Simulation summary

DFT-r2SCAN gives Cu2YLa in P4/mmm, No. 123 (remark: doubtful) a mean Fermi speed of 4.724 10⁵ m/s.

LDA (VWN) predicts that AlAg3 in Cmmm, No. 65 (lattice parameters set to Zn3Al values) (remark: doubtful) has a mean Fermi speed of 9.719 10⁵ m/s.

DFT-r2SCAN gives LaAlSn in P-6m2 (remark: doubtful) a mean Fermi speed of 3.536 10⁵ m/s.

r²SCAN-L gives RhTiHf2 in P4/mmm, No. 123 (remark: doubtful) a mean Fermi speed of 2.599 10⁵ m/s.

DFT-PBEsol predicts that WRu3 in P4/mmm (remark: doubtful) has a mean Fermi speed of 4.549 10⁵ m/s.

DFT-PBEsol predicts that L10 CuAu in P4/mmm, No. 123 ([001] axis strained by -2.4%, remaining dimensions unchanged) (remark: doubtful) has a mean Fermi speed of 9.437 10⁵ m/s.

DFT (LDA) predicts that L12 Pd3Pt ((001) biaxial strain, ε = -3%) (remark: doubtful) has a mean Fermi speed of 2.605 10⁵ m/s.

HSE12s predicts that AlIn2La in P4/mmm, No. 123 (remark: doubtful) has a mean Fermi speed of 5.473 10⁵ m/s.